Calculated properties

Compound & Space group & Case & Functional & Remark & Result \\
\hline
tetragonal Pd5InSe & P4/mmm & S_Se center, 1 in 4 & GGA-PBEsol & - & density of states within about 0.4 eV of the Fermi level 0.423 states/eV per atom \\
tetragonal Sr2MgRh4Ge3 & P-4m2 & neutral Ge_Rh center (site 2 of 3), 30-atom cell & optB86b-vdW & - & density of states within about 0.4 eV of the Fermi level 0.468 states/eV per atom \\
HfIrCu4 & F-43m & - & LDA & - & density of states within about 0.4 eV of the Fermi level 0.586 states/eV per atom \\
Pd5BiSe2 & - & two-dimensional structure & HSE & - & density of states within about 0.4 eV of the Fermi level 0.303 states/eV per atom \\
TiNb2Si2 & P4/mbm & Ge substituting for Si, 1 in 12 & GGA-PBEsol & - & density of states within about 0.4 eV of the Fermi level 0.384 states/eV per atom \\
triclinic Fe3Pt2Ni2 & P-1 & - & LDA & - & density of states within about 0.4 eV of the Fermi level 1.133 states/eV per atom; spin polarisation near the Fermi level -28.83 %; largest spin moment on one atom 2.709 μB \\
orthorhombic Ba2CuO3 & Immm & - & HSE & - & density of states within about 0.4 eV of the Fermi level 0.089 states/eV per atom \\
MgAg8Sn2 & P-1 & - & GGA-PBEsol & - & density of states within about 0.4 eV of the Fermi level 0.283 states/eV per atom \\
cubic TiTaMoRu & F-43m & neutral Ru_Ti center, 32-atom cell & SG4 & - & density of states within about 0.4 eV of the Fermi level 0.616 states/eV per atom \\
CaPd2SiP & I4mm & neutral Si-on-Pd antisite, 25-atom cell & r²SCAN & - & density of states within about 0.4 eV of the Fermi level 0.340 states/eV per atom \\
tetragonal YPdAl5 & P4/mmm & Ag_Pd center, 1 in 4 & GGA-PBEsol & - & density of states within about 0.4 eV of the Fermi level 0.329 states/eV per atom \\
L11 PtCu & R-3m & Fe_Cu center, 1 in 16 & GGA-PBEsol & - & density of states within about 0.4 eV of the Fermi level 0.586 states/eV per atom; spin polarisation near the Fermi level -14.19 %; net spin moment of the cell 3.987 μB; largest spin moment on one atom 3.184 μB \\
orthorhombic Ba3NiRu2Ir3As6 & F222 & - & GGA-PBEsol & - & density of states within about 0.4 eV of the Fermi level 0.575 states/eV per atom; energy of mixing from BaRuIrAs2 and BaNiIrAs2 in the I-4m2 structure -1.157 meV/atom \\
NiAs-type SnCu & - & Pd_Sn center, 1 in 16 & LDA & - & density of states within about 0.4 eV of the Fermi level 0.355 states/eV per atom \\
monoclinic Ag3In & C2/m & Ga_In center, 1 in 8 & GGA-PBEsol & - & density of states within about 0.4 eV of the Fermi level 0.304 states/eV per atom \\
CsCl-type RuSi & Pm-3m & Au substituting for Ru, 1 in 16 & GGA-PBEsol & - & density of states within about 0.4 eV of the Fermi level 0.342 states/eV per atom \\
Ni3Sn & P63/mmc & Lu substituting for Sn, 1 in 6 & HSE & - & density of states within about 0.4 eV of the Fermi level 0.399 states/eV per atom \\
hexagonal Y5Sn3 & P63/mcm & As_Sn center, 1 in 12 & GGA-PBEsol & - & density of states within about 0.4 eV of the Fermi level 0.712 states/eV per atom \\
monoclinic TaNb6Ru7 & C2/m & - & GGA-PBEsol & - & density of states within about 0.4 eV of the Fermi level 0.573 states/eV per atom; shear modulus (Hill average) 98.51 GPa; Young's modulus (Hill average) 261.8 GPa; Poisson's ratio (Hill average) 0.329; longitudinal speed of sound in a polycrystal 5.914 km/s; transverse speed of sound in a polycrystal 2.986 km/s \\
monoclinic Pt5Ni3Si8 & Pm & neutral Va_Si center (site 7 of 8), 32-atom cell & GGA-PBEsol & - & density of states within about 0.4 eV of the Fermi level 0.267 states/eV per atom \\
tetragonal ScHfIr2 & P4/mmm & Ag_Ir center, 1 in 16 & r²SCAN+rVV10 & - & density of states within about 0.4 eV of the Fermi level 0.539 states/eV per atom \\
tetragonal Y2Co2Ga & P4/mbm & neutral Va_Y center, 30-atom cell & GGA-PBEsol & doubtful: it relaxed to a cell whose proportions differ from the given one's by over 8% & density of states within about 0.4 eV of the Fermi level 1.015 states/eV per atom; spin polarisation near the Fermi level -21.82 %; net spin moment of the cell 5.628 μB; largest spin moment on one atom 0.806 μB \\
tetragonal MgLa2Ni4Ge3 & P-4m2 & - & HISS & - & density of states within about 0.4 eV of the Fermi level 0.452 states/eV per atom \\
Zr4Co7Ge3Si3 & R3m & neutral Zr vacancy (13-fold site), 34-atom cell & r²SCAN+rVV10 & doubtful: the average over energy may be far from the value at the Fermi level itself, and can even change the other way & density of states within about 0.4 eV of the Fermi level 0.471 states/eV per atom \\
tetragonal Ba2Rh3PdSb4 & P-4m2 & - & HSE & - & density of states within about 0.4 eV of the Fermi level 0.466 states/eV per atom \\
orthorhombic Zr3Rh2PdAl2In & Amm2 & - & r²SCAN & - & density of states within about 0.4 eV of the Fermi level 0.453 states/eV per atom; energy of mixing from Zr3Rh2PdAl3 and Zr3Rh2PdIn3 in the P-62m structure -3.882 meV/atom \\
tetragonal Sc4RuIr3 & I4/mmm & Nb_Sc center, 1 in 16 & HSE & - & density of states within about 0.4 eV of the Fermi level 0.159 states/eV per atom \\
orthorhombic Ir3Ni & Pmmm & neutral Va_Ni center, 32-atom cell & HSE & - & density of states within about 0.4 eV of the Fermi level 0.799 states/eV per atom \\
hexagonal LaAg3In2 & P63/mmc & - & r²SCAN & doubtful & density of states within about 0.4 eV of the Fermi level 0.332 states/eV per atom \\
MAX-phase Ti2GaN & - & W_Ti center, 1 in 16 & SG4 & - & density of states within about 0.4 eV of the Fermi level 0.437 states/eV per atom \\
trigonal TiRhP & P31m & - & HSE & - & density of states within about 0.4 eV of the Fermi level 0.404 states/eV per atom \\
hexagonal Rh3Pt & P63/mmc & - & r²SCAN+SOC & - & density of states within about 0.4 eV of the Fermi level 1.706 states/eV per atom \\